formula & symmetry & theory & ρ [g/cm^3] & ⟨d$_{NN}$⟩ [Å] & a [Å] & cell parameter along the c axis [Å] & ⟨d$_{NN}$⟩ (Hf site, 6-fold coordination) [Å] \\
\hline
Hf$_{3}$V$_{2}$CN$_{4}$ & R$\bar{3}$m, no. 166 & DFT-LDA & 11.58 & 2.147 & 3.075 & 37.06 & 2.201 \\